Computed values

According to r2SCAN meta-GGA, neutral Nb on the Al site in tetragonal Al2Co9Nb (space group P4/mmm) (relative to the pure elements, supercell of 48 atoms) (remark: doubtful: it includes the strain energy of another functional's geometry) has an energy of formation of 1.0 eV.
According to PET-OMat-S (machine-learned potential), hexagonal InCu3 (space group P63/mmc) has a volume of 14 Å3/atom.
According to r2SCAN meta-GGA, a neutral W vacancy (next to 4 Mo and 4 W) in W3Mo4 (space group I4/mmm) (35-atom cell, W-rich) has an energy of formation of 3.4 eV.
At the r2SCAN+SOC level, a Cl-for-S substitution (site 1 of 3) in monoclinic PdTi4S8 (space group C2/m) (1 in every 16 substituted) shows a D(E) averaged from about 0.4 eV below to about 0.4 eV above E_F of 0.414 states/eV per atom.
According to HSE06 hybrid DFT, Sn3ZnO4 (space group Pm) has a computed energy band gap of 1.2 eV.
At the DFT (PBEsol) level, a S-for-P substitution (site 1 of 2) in monoclinic Mg2Si2P3As (space group C2) (4.17% S-doped) shows a computed widest band gap in the vicinity of the Fermi level of 1.088 eV and a computed HOMO-LUMO gap of 0.000 eV.
At the vdW-DF3-opt1 level, the (001) surface of monoclinic In6NiRh5 (space group P2/m) (film thickness 20.5 Å) shows a D(E) averaged from about 0.2 eV below to about 0.2 eV above E_F of 0.457 states/eV per atom.
At the PBE0 level, Mo substituting for Cd in chalcopyrite CdSiAs2 (space group I-42d) (1 in 8) shows a computed HOMO-LUMO gap of 1.689 eV.
At the HISS level, a neutral Fe vacancy (14-fold site) in Fe8Zn (space group I4/mmm) (27-atom cell) shows a D(E) averaged from about 0.4 eV below to about 0.4 eV above E_F of 0.282 states/eV per atom, a degree of spin polarisation around E_F of -36.50 %, a total spin moment per cell of 64.62 Bohr magnetons and a largest local spin magnetic moment μ_spin of 3.102 Bohr magnetons.
According to HSE06 hybrid DFT, the (110) surface of In2Ti2O7 (space group C2/m) (10.4 Å film) has an electron affinity χ of 3.6 eV.
According to LAK, orthorhombic Sr6SiGeO2 (space group Pmn21) (remark: doubtful: it includes the strain energy of another functional's geometry) has a ΔH_f of -1.5 eV per atom.
According to PET-MAD-S 1.6 (machine-learned potential), orthorhombic CuCsSe (space group Cmcm) has a ΔH_f of -0.9 eV per atom.
At the GAM level, a Sn-for-Ga substitution (next to 1 In and 3 Se) in hexagonal ordered In0.5Ga0.5Se (space group P-6m2) (1 in every 12 substituted) (remark: doubtful: it includes the strain energy of another functional's geometry) shows a substitution energy E_sub of 1.0 eV.
At the r2SCAN meta-GGA level, a Hf-for-Nb substitution in tetragonal W7Nb (space group P4/mmm) (1 in every 4 substituted) shows a substitution energy E_sub of 0.3 eV.
According to vdW-DF-C09, monoclinic MoMgF6 (space group C2/m) has a largest local spin magnetic moment μ_spin of 1.585 Bohr magnetons.
According to HSE06 hybrid DFT, a neutral missing Sn atom (5-fold site) in tetragonal BiSn3Rh4Sr2 (space group P-4m2) (relative to the pure elements, supercell of 30 atoms) (remark: doubtful: it includes the strain energy of another functional's geometry) has an energy of formation of 3.4 eV.
At the optB88-vdW+U level, a neutral missing Mn atom in monoclinic MnNaSi2O6 (space group C2/c) (cell size N_atoms = 40) shows a total spin moment per cell of 9 Bohr magnetons and a largest local spin magnetic moment μ_spin of 3.081 Bohr magnetons.
At the r2SCAN meta-GGA level, a neutral missing Cr atom in cubic CrAsSe (space group P213) (cell size N_atoms = 24) shows a total spin moment per cell of 18 Bohr magnetons and a largest local spin magnetic moment μ_spin of 3.088 Bohr magnetons.
At the r2SCAN meta-GGA level, a Br-for-Se substitution (next to 2 Cu and 2 Ge) in orthorhombic copper germanium selenide (space group Imm2) (1 in every 15 substituted) shows a substitution energy E_sub of 0.6 eV.
At the MACE-MPA-0 (machine-learned potential) level, a neutral missing As atom (site 4 of 4) in tetragonal Al6GaAs7 (space group I-4m2) (relative to the pure elements, supercell of 28 atoms) shows an energy of formation of 3.4 eV.
According to r2SCAN meta-GGA, the (10-10) surface of hexagonal Zn3Cu2Au3 (space group P-62m) (film thickness 6.0 Å) (remark: doubtful) has a D(E) averaged from about 0.2 eV below to about 0.2 eV above E_F of 0.368 states/eV per atom.
At the HSE06 hybrid DFT level, a P-for-C substitution (site 1 of 2) in triclinic Ti2CN (space group P-1) (1 in every 6 substituted) shows a substitution energy E_sub of 2.2 eV.
At the vdW-DF3-opt2 level, the (100) surface of Sr2Zn3As2O2 (space group I4/mmm) (8.1 Å film) (remark: doubtful: it includes the strain energy of another functional's geometry) shows a surface energy per unit area of 1.0 J m-2.
At the HSEsol level, a neutral missing Ba atom (site 2 of 2) in rhombohedral AuBa2Si (space group R3m) (cell size N_atoms = 28) shows a D(E) averaged from about 0.4 eV below to about 0.4 eV above E_F of 0.528 states/eV per atom.